Calculated properties

We ran HSE06 on a Hf3SnO8(001) slab (#3) (2 O termination above HfSn, from the bulk band edges) and found that its ionization potential is 8.4 eV.

We ran r2SCAN on a disordered solid solution of Au1−xAgx (x = 0.254) (#225) and found that its mean nearest neighbour distances (Au–Au) is 2.91 Å, its mean nearest neighbour distances (Au–Ag) is 2.91 Å and its mean nearest neighbour distances (Ag–Ag) is 2.91 Å.